Computed values

LDA gives Ba2TiSnO6 (P4/mmm, tetragonal) ((001) in-plane biaxial strain of -1.5%) a volume of 13 Å³ per atom.
PBEsol gives Al3BP2As2 (Pmm2, orthorhombic) a volume of 19 Å³ per atom.